α-cristobalite SiO2(101) surface with 4.9 single silanol groups per nm², gain peak (mostly the O-H stretch of hydrogen-bonded OH bonded to Si) in the infrared difference spectrum (after less before, reacting groups only, field normal to the surface, 20 cm-1 line width) of the step O-HfBr3* + H2S → O-HfBr2(SH)* + HBr (earlier: HfBr4 binds at O-H and loses Br as HBr), 1.6 nm² cell; r²SCAN+rVV10 (remark: such values missed their lab check in r2SCAN+rVV10; the product may have lower forms); harmonic vibrational wavenumber ν̃: 3406 1/cm